HSE06 gives Cd4Mg2Se3STe2 (space group C2) an average Mg-site bond length (4 nearest neighbors) of 2.659 Å.